Simulation summary

Crystal & Case & Theory & Remark & Adsorption energy with surface reaction, referenced to the gas-phase molecule (exothermic negative) [eV] \\
\hline
InMe3 adsorbed on bare Si(100), with buckled dimers (p(2×2)) & coverage 0.85 per nm², reacted: split into InCH3 (on Si) and 2 × CH3 (on Si), 2 In-C bonds opened & rev-vdW-DF2//r2SCAN+rVV10 & the same calculation in r2SCAN+rVV10 missed its lab check; other products may be lower & -4.62 \\
AlMe3 adsorbed on dried amorphous SiO2, with strained, exposed Si and 1.4 free OH per nm² & coverage 0.69 per nm², reacted: split into AlC2H6 (on O) and CH3 (on Si), 1 Al-C bond opened & RPBE-D3//r2SCAN+rVV10 & the same calculation in r2SCAN+rVV10 missed its lab check; one small patch, and a learned potential made the glass; counts from the monomer, though the vapour can be largely dimers; the surface is metastable, as it has a lower form; other products may be lower & -3.35 \\
HBr on the chlorinated rutile TiO2(110) surface carrying 2.6 terminal and 2.6 bridging Cl atoms per nm² & coverage 0.87 per nm², reacted: split into Br (on Ti) and H (on O), 1 Br-H bond opened & rev-vdW-DF2//r2SCAN+rVV10 & not checked against measurements; depends on the slab's thickness; other products may be lower & -0.98 \\
WCl6 adsorption complex on OH-covered amorphous HfO2, with 6.7 OH groups/nm² & coverage 0.84 per nm², reacted: split into WCl5 (on Hf and O) and Cl (on Hf), 1 W-Cl bond opened & rev-vdW-DF2//r2SCAN+rVV10 & not checked against measurements; one small patch, and a learned potential made the glass; other products may be lower & -2.44 \\
adsorbed NH2 on θ-phase TaN(0001) with every next-layer N site taken by NH & coverage 1.12 per nm², reacted: NH3 (with H from the surface, unbound) & rev-vdW-DF2 & not checked against measurements; an idealized termination; other products may be lower & -1.93 \\
CF3COOH on 2×1-reconstructed Si0.5Ge0.5(100) with both atoms of each dimer capped by one H & coverage 0.82 per nm², reacted: C2H2O2F3 (with H from the surface, on Si) & ωB97M-V//r2SCAN+rVV10 & not checked against measurements; one random arrangement of the alloy; other products may be lower & -1.63 \\
adsorbed SiH3Cl on bare Ru(0001) & coverage 0.99 per nm², reacted: split into SiCl (on Ru) and 3 × H (on Ru), 3 Si-H bonds opened & RPBE & the same calculation in r2SCAN+rVV10 missed its lab check & -2.78 \\
MeSO3H adsorbed on hydroxylated monoclinic ZrO2(-111), with 4.5 bridging OH per nm² & coverage 0.75 per nm², reacted: split into CH3SO3 (on Zr) and H (on O), 1 O-H bond opened & HSE06-D3//r2SCAN+rVV10 & not checked against measurements; other products may be lower & -2.94 \\
Cl2 adsorbed on bare α-Al2O3(0001) & coverage 0.73 per nm², reacted: split into Cl (on O) and Cl (on Al), 1 Cl-Cl bond opened & ωB97M-V//r2SCAN+rVV10 & not checked against measurements; other products may be lower & -0.92 \\
SiCl4 on GaN(0001) with F:top-Ga = 3:4 & coverage 0.95 per nm², reacted: split into SiCl3 (on F) and Cl (on Ga), 1 Si-Cl bond opened & ωB97M-V//r2SCAN+rVV10 & not checked against measurements; the slab has an unscreened polarization field; other products may be lower & -1.85 \\
Hf(MeCp)2Me(OMe) adsorbed on bare Co(0001) & coverage 0.68 per nm², reacted: split into HfC13H17O (on Co) and CH3 (on Co), 3 Hf-C bonds opened & rev-vdW-DF2 & the same calculation in r2SCAN+rVV10 missed its lab check; other products may be lower & -1.53 \\
HfCl4 adsorbed on bare rutile SnO2(110) & coverage 0.78 per nm², reacted: split into HfCl3 (on O and Sn) and Cl (on Sn), 1 Hf-Cl bond opened & rev-vdW-DF2//r2SCAN+rVV10 & not checked against measurements; depends on the slab's thickness; other products may be lower & -3.48 \\